Computed values

F3Mg3N (Pm-3m) was studied in r2SCAN+rVV10, where its modulus of rigidity equals 94 GPa and its Young's modulus (Y) equals 225 GPa. Ba2H4Pd (Pnma) was studied in r2SCAN+rVV10, where its modulus of rigidity equals 16 GPa and its Young's modulus (Y) equals 41 GPa. Within r²SCAN, O19Sb6Sr4 (I41/amd) is found to have a modulus of rigidity of 85 GPa and a Young's modulus (Y) of 211 GPa. Within r²SCAN, F5Na2Y (Cmcm) is found to have a modulus of rigidity of 26 GPa and a Young's modulus (Y) of 67 GPa. Ga2S5Zn2 (C2) was studied in r2SCAN+rVV10, where its modulus of rigidity equals 31 GPa and its Young's modulus (Y) equals 78 GPa. Within r2SCAN+rVV10, As2Co2SeTe (P21) is found to have a modulus of rigidity of 100 GPa and a Young's modulus (Y) of 237 GPa. Ni8O24TaTi7 (R3) was studied in r²SCAN, where its modulus of rigidity equals 83 GPa and its Young's modulus (Y) equals 219 GPa. MoO5Si (P4/n) was studied in r2SCAN+U+rVV10, where its modulus of rigidity equals 51 GPa and its Young's modulus (Y) equals 116 GPa.